When Ir_Pb in galena (lead sulphide) in Fm3̄m, no. 225 (6.25% Ir) is calculated with r²SCAN+rVV10 (remark: doubtful), the cell spin magnetic moment is 0.999 μ_B and the maximum local spin moment is 0.294 μ_B.

We ran r²SCAN+rVV10 on SnCdCu₂SeTe₃ in Cm, no. 8 (remark: doubtful: it includes the strain energy of another functional's geometry) and found that its E_f is -0.3 eV per atom.

When MgInBi in F-43m is calculated with SG4, the average volume per atom is 28 Å3/atom.

We ran r2SCAN on Cd₇YSe₈ in P4/mmm, no. 123 (far pair) and found that its shortest Y···Y pair distance d_min is 5.722 Å.

We ran PBEsol on the (112̄0) surface of ordered Rb₂S₀.₅Se₀.₅ in R3̄m, no. 166 (5.5 Å film) and found that its CBM depth below vacuum is 1.5 eV.

We ran BEEF-vdW on a slab cut parallel to the (100) plane of ZnAu₂Ca₂ (about 11 Å thick (on the ordered crystal's own axes), with Ba for the outermost Ca) and found that its workfunction is 2.6 eV.

We ran HSE06 on the (112̄0) surface of SnCdPb₂Se₄ in R3m, no. 160 (4.2 Å film) and found that its calculated E_g (direct) is 2.248 eV.

When ZrTiTe4 in P2/m is calculated with r²SCAN-L, the D(E) averaged from about 0.4 eV below to about 0.4 eV above E_F is 0.432 states/eV per atom.